Q: What does HSEsol give for vanadium disilicide [Cmcm, #63] (with the lattice vectors of TiSi2)?
A: The density of states N(E) averaged over approximately EF ± 0.2 eV is 0.307 states/eV per atom.

Q: What does DFT (LDA) give for Hf2N3Ru [I4/mmm, #139]?
A: The density of states N(E) averaged over approximately EF ± 0.2 eV is 0.351 states/eV per atom.

Task: estimate the DFT (r2SCAN) result for Cu2MgY [P4/mmm, #123].
Answer: density of states N(E) averaged over approximately EF ± 0.2 eV 0.513 states/eV per atom, avg. Fermi velocity vF 6.145 10⁵ m/s, free-carrier plasma energy averaged over all directions 5.808 eV, free-carrier plasma energy in the ab plane 5.723 eV, bare c-axis plasma frequency ωp,c 5.974 eV and directionally averaged resistivity–mean free path product 10.29 10⁻¹⁶ Ω m²

Task: estimate the mBEEF result for AuAg4 [I4/m].
Answer: density of states N(E) averaged over approximately EF ± 0.2 eV 0.256 states/eV per atom

Q: What does DFT (PBEsol) give for C3SiTaV [P3m1, #156]?
A: The density of states N(E) averaged over approximately EF ± 0.2 eV is 0.542 states/eV per atom, the Voigt–Reuss–Hill shear modulus is 76.22 GPa, the isotropic Young's modulus in the Voigt–Reuss–Hill (VRH) scheme is 204.5 GPa, the elastic modulus C11 is 378.2 GPa, the elastic modulus C12 is 142.4 GPa and the elastic modulus C13 is 128.6 GPa.

Task: estimate the hybrid DFT (HSE06) result for MoS6V2 [R-3, #148] (+0.8% axial strain in the [11-20] direction).
Answer: density of states N(E) averaged over approximately EF ± 0.2 eV 0.459 states/eV per atom

Task: estimate the optB88-vdW result for NbS3SeTi [Cm, #8].
Answer: density of states N(E) averaged over approximately EF ± 0.2 eV 0.472 states/eV per atom

Task: estimate the hybrid DFT (HSE06) result for tungsten dioxide [Fm-3m, #225].
Answer: density of states N(E) averaged over approximately EF ± 0.2 eV 1.273 states/eV per atom and avg. Fermi velocity vF 2.354 10⁵ m/s